Simulation summary

SevenNet-0 (machine-learned potential) predicts that TaPdPtNi (P4/nmm) ((1,1) superlattice) has a shear modulus (Hill average) of 49.01 GPa, a Young's modulus (Hill average) of 136.2 GPa and a Poisson's ratio (Hill average) of 0.390.